{"formula": "bare Mo(110)", "case": "surface Mo atom (bonded to H and 10 Mo; level with the adsorbate-free surface's top heavy atom; one of 3 alike) beside the adsorbed product of the step OH* → O* + H* (earlier: OH is adsorbed alone), coverage 0.89 per nm²", "xc": "r2SCAN on r2SCAN+rVV10 geometries", "remark": "the product may have lower forms", "net Bader charge of the molybdenum atom in the ground state [e]": 0.13, "net Bader charge of the core-ionized molybdenum atom, core-hole charge included [e]": -0.29}